Computed values

We ran HSE12s on a substitutional Ge impurity at the Nb site (GeNb) in cubic BaNbO<sub>3</sub> (25% Ge doping) and found that its average DOS within approximately ±0.4 eV of the Fermi level is 0.268 states/eV per atom.